First-principles data

Calculations on the band of the symmetric C-H stretch of CH3 bonded to C (one mode per cell) at the reacting site before the step Et* + H* → C2H6 (earlier: C2H6 dissociates at a bond to H) on clean Ru(0001) (1.0 nm² supercell) with rev-vdW-DF2 yield an average length of the bonds undergoing the stretching vibration of 1.104 angstrom. Calculations on F-adsorbed RuAl(110) (θ = 12.0 F/nm², initially adsorbate-free surface) (surface unit cell of 1.00 nm²) with RPBE//r²SCAN+rVV10 (remark: a rebuilt layer, which a real surface needn't reach; r2SCAN+rVV10 missed its lab check on level shifts; r2SCAN+rVV10's magnetism here may be an artefact) yield a work function Φ of 4.96 eV and a work function change upon surface modification of 0.38 eV.